| Formula | Symmetry | Case | Theory | Remark | Surface energy γ [J/m²] |
|---|---|---|---|---|---|
| CaSc2Pd2 | P4/mbm | (100)-oriented surface, 3.9 Å thick film | HISS | doubtful: it includes the strain energy of another functional's geometry | 1.2 |